DFT results

| Formula | Space group | Case | Functional | Remark | Result |
|---|---|---|---|---|---|
| Sc8CAs3S3 | R-3m | Si substituting for As, 1 in 6 | DFT (PBEsol) | - | density of states within about 0.4 eV of the Fermi level 0.516 states/eV per atom |
| Zn2AgLa | Fm-3m | - | DFT (PBEsol) | - | density of states within about 0.2 eV of the Fermi level 0.397 states/eV per atom; mean Fermi velocity 4.816 10⁵ m/s |
| HfCu2Tl2Se4 | C2/m | (010) surface plane, 5.8 Å thick | hybrid DFT (HSE06) | - | ionization potential 4.90 eV |
| AlAu2Pd5 | I4/mmm | - | vdW-DF | - | density of states within about 0.4 eV of the Fermi level 0.660 states/eV per atom |
| Pd2Sr2Ba | Cmc21 | - | hybrid DFT (HSE06) | - | density of states within about 0.2 eV of the Fermi level 0.406 states/eV per atom |
| ZrHf3P3O | Imma | - | DFT (r2SCAN) | - | energy of formation -1.52 eV per atom |
| TlO4Br | Pnma | (001) surface plane, 11.4 Å thick | DFT (PBEsol) | - | surface energy 0.09 J/m² |
| SrAu2Zn2 | P4/nmm | - | DFT (PBEsol) | - | volume 20.9 Å³ per atom |
| Au4NiY5 | P4/mmm | (101) surface plane, 3.4 Å thick | AM05 | - | density of states within about 0.2 eV of the Fermi level 1.270 states/eV per atom |
| Sn2Ag3Ni3 | R-3m | (11-20) surface plane, 10.9 Å thick | r2SCAN+rVV10 | doubtful: it includes the strain energy of another functional's geometry | surface energy 1.32 J/m² |
| HfZr2PtAu2Al3 | Amm2 | - | DFT (r2SCAN) | - | lattice constant a 4.100 Å; lattice constant b 11.66 Å; lattice constant c 6.796 Å; density 10.53 g/cm³; mean distance to the nearest neighbour 2.669 Å; mean distance from Zr to its 15 nearest neighbours 3.165 Å |
| Ru3Ti2Sc | P4/mmm | platinum substitutional on ruthenium (next to 6 Ru and 8 Ti), site fraction 1/12 | r2SCAN+rVV10 | - | substitution energy -0.75 eV |